Calculated properties

compound & symmetry & system & method & remark & A$_{iso}$(⁵¹V) [MHz] & vanadium-51 axial hyperfine parameter b (with A∥ = a + 2b) [MHz] \\
\hline
diamond cubic Si & Fd-3m & interstitial vanadium (V, which isn't a vacancy), charge 0, spin 5/2, about Td symmetry, nucleus: V with 10 Si at 2.49 to 2.73 Å, part of the defect and with the most spin & DD-PBE0 on HSE06 geometries & transition-metal guests' couplings missed their lab check; the ground state is unsure; the orbital term is left out, and may be large & -40.2 & 0.00 \\